First-principles data

HZO (HfZrO4) (space group No. 7), complex formed by titanium on the hafnium site and carbon on the oxygen site, polar orthorhombic phase, Hf and Zr in alternate (001) planes, charge -1, spin 1/2, on the O site with 2 Hf and 1 Zr at a mean 2.11 Å, about C1 symmetry, nucleus: Zr with 6 O at 2.03 to 2.32 Å and 1 C at 2.27 Å, 2.27 Å from the atom with the most spin; DD-PBE0 on HSE06 geometries (remark: not checked against measurements; this charge is never the stable one); quadrupole coupling eQVzz/h of ⁹¹Zr: 18.0 MHz
monoclinic ZrO2 (space group P21/c), Si on Zr's site next to Si on Zr's site, charge -1, spin 1/2, about C1 symmetry, nucleus: Zr with 7 O at 2.03 to 2.31 Å, 5.79 Å from the atom with the most spin; DD-PBE0 on HSE06 geometries (remark: not checked against measurements; this charge is never the stable one); quadrupole coupling eQVzz/h of ⁹¹Zr: -26.8 MHz